Computed values

r²SCAN+U predicts that MgNi2AsO6 in P1, triclinic has a second-order elastic constant C45 of -6.5 GPa, a second-order elastic constant C46 of -12.6 GPa and a second-order elastic constant C56 of -11.5 GPa.
r²SCAN predicts that CaEu2SbO6 in P21/c has a second-order elastic constant C46 of 5.5 GPa.
r²SCAN gives In12GaBi3 in P4/mmm, tetragonal (remark: elastically unstable) a second-order elastic constant C11 of 38.4 GPa, a second-order elastic constant C12 of 43.6 GPa, a second-order elastic constant C13 of 37.3 GPa, a second-order elastic constant C33 of 44.6 GPa, a second-order elastic constant C44 of 4.6 GPa and a second-order elastic constant C66 of 4.1 GPa.
r²SCAN+rVV10 predicts that WO2Cl2 in Pmc21 (remark: elastically unstable) has a second-order elastic constant C11 of 22.9 GPa, a second-order elastic constant C12 of 2.5 GPa, a second-order elastic constant C13 of 3.6 GPa, a second-order elastic constant C22 of 98.6 GPa, a second-order elastic constant C23 of 54.6 GPa and a second-order elastic constant C33 of 94.4 GPa.
r²SCAN gives Ca3Mg2Sn4 in C2/m, monoclinic a second-order elastic constant C11 of 58.4 GPa, a second-order elastic constant C12 of 33.5 GPa, a second-order elastic constant C13 of 20.5 GPa, a second-order elastic constant C22 of 85.7 GPa, a second-order elastic constant C23 of 17.4 GPa and a second-order elastic constant C33 of 93.1 GPa.
r²SCAN gives CrRu2Ir5 in Fmm2, orthorhombic a second-order elastic constant C44 of 124 GPa, a second-order elastic constant C55 of 201 GPa and a second-order elastic constant C66 of 132 GPa.
r²SCAN gives TiNbZnIn in Pmmm, orthorhombic a second-order elastic constant C11 of 168 GPa, a second-order elastic constant C12 of 106 GPa, a second-order elastic constant C13 of 104 GPa, a second-order elastic constant C22 of 169 GPa, a second-order elastic constant C23 of 114 GPa and a second-order elastic constant C33 of 178 GPa.
r²SCAN gives BaPtGa2 in Cmcm, orthorhombic a second-order elastic constant C44 of 22.1 GPa, a second-order elastic constant C55 of 46.4 GPa and a second-order elastic constant C66 of 12.6 GPa.
r²SCAN gives Er3Pt4 in R-3 a second-order elastic constant C15 of -4.0 GPa.
r²SCAN predicts that SrCaCuGe2Si in Fmmm, orthorhombic has a second-order elastic constant C44 of 33.7 GPa, a second-order elastic constant C55 of 66.0 GPa and a second-order elastic constant C66 of 37.7 GPa.
r²SCAN+U predicts that Cu5Mn2(PO4)4(OH)2 in P-1 has a second-order elastic constant C11 of 171 GPa, a second-order elastic constant C12 of 85.5 GPa, a second-order elastic constant C13 of 87.0 GPa, a second-order elastic constant C22 of 169 GPa, a second-order elastic constant C23 of 81.8 GPa and a second-order elastic constant C33 of 151 GPa.
r²SCAN predicts that Nb6MnFe in I4/mmm, tetragonal has a second-order elastic constant C11 of 170 GPa, a second-order elastic constant C12 of 126 GPa, a second-order elastic constant C13 of 114 GPa, a second-order elastic constant C33 of 243 GPa, a second-order elastic constant C44 of 28.4 GPa and a second-order elastic constant C66 of 56.3 GPa.
r²SCAN+rVV10 predicts that SbSe in C2/m has a second-order elastic constant C44 of 35.8 GPa, a second-order elastic constant C55 of 4.8 GPa, a second-order elastic constant C66 of 6.9 GPa, a second-order elastic constant C15 of 4.2 GPa, a second-order elastic constant C25 of -4.4 GPa and a second-order elastic constant C35 of -6.2 GPa.
r²SCAN predicts that Mg4Rh2GaSi in P-6m2, hexagonal has a second-order elastic constant C11 of 188 GPa, a second-order elastic constant C12 of 104 GPa, a second-order elastic constant C13 of 52.8 GPa, a second-order elastic constant C33 of 104 GPa and a second-order elastic constant C44 of 56.8 GPa.
r²SCAN+rVV10 gives AgSb2TeSe3 in R-3m a second-order elastic constant C11 of 76.6 GPa, a second-order elastic constant C12 of 51.6 GPa, a second-order elastic constant C13 of 43.4 GPa, a second-order elastic constant C33 of 68.8 GPa, a second-order elastic constant C44 of 6.7 GPa and a second-order elastic constant C14 of 3.9 GPa.
r²SCAN gives Rh2PtSn2 in Cmc21 a second-order elastic constant C11 of 260 GPa, a second-order elastic constant C12 of 159 GPa, a second-order elastic constant C13 of 140 GPa, a second-order elastic constant C22 of 219 GPa, a second-order elastic constant C23 of 123 GPa and a second-order elastic constant C33 of 175 GPa.
r²SCAN+U predicts that Mn3TeO6 in R-3, rhombohedral has a second-order elastic constant C11 of 207 GPa, a second-order elastic constant C12 of 94.2 GPa, a second-order elastic constant C13 of 97.2 GPa, a second-order elastic constant C33 of 178 GPa, a second-order elastic constant C44 of 54.5 GPa and a second-order elastic constant C14 of -3.6 GPa.
r²SCAN predicts that Co(IO3)2 in P21 has a second-order elastic constant C11 of 100 GPa, a second-order elastic constant C12 of 24.9 GPa, a second-order elastic constant C13 of 39.6 GPa, a second-order elastic constant C22 of 28.5 GPa, a second-order elastic constant C23 of 33.0 GPa and a second-order elastic constant C33 of 100 GPa.
r²SCAN predicts that Fe3GeC in C2/c, monoclinic has a second-order elastic constant C46 of -32.5 GPa.
r²SCAN+U predicts that Ca2Fe3O8 in P-1, triclinic has a second-order elastic constant C11 of 201 GPa, a second-order elastic constant C12 of 99.8 GPa, a second-order elastic constant C13 of 75.1 GPa, a second-order elastic constant C22 of 169 GPa, a second-order elastic constant C23 of 76.7 GPa and a second-order elastic constant C33 of 177 GPa.
r²SCAN predicts that CeAuZn in Pnma, orthorhombic has a second-order elastic constant C11 of 74.7 GPa, a second-order elastic constant C12 of 54.3 GPa, a second-order elastic constant C13 of 55.6 GPa, a second-order elastic constant C22 of 140 GPa, a second-order elastic constant C23 of 72.5 GPa and a second-order elastic constant C33 of 122 GPa.
r²SCAN+rVV10 gives C10H7BrN2O2 in P-1, triclinic a second-order elastic constant C24 of 0.3 GPa, a second-order elastic constant C25 of 2.7 GPa, a second-order elastic constant C26 of -1.3 GPa, a second-order elastic constant C34 of -3.4 GPa, a second-order elastic constant C35 of 0.3 GPa and a second-order elastic constant C36 of -2.4 GPa.
r²SCAN gives Zr6RuSn2 in P-62m, hexagonal a second-order elastic constant C11 of 177 GPa, a second-order elastic constant C12 of 75.5 GPa, a second-order elastic constant C13 of 96.1 GPa, a second-order elastic constant C33 of 144 GPa and a second-order elastic constant C44 of 68.3 GPa.
r²SCAN gives Co4Al11 in P-1, triclinic a second-order elastic constant C44 of 55.9 GPa, a second-order elastic constant C55 of 66.0 GPa, a second-order elastic constant C66 of 79.8 GPa, a second-order elastic constant C14 of -8.1 GPa, a second-order elastic constant C15 of -5.8 GPa and a second-order elastic constant C16 of -11.5 GPa.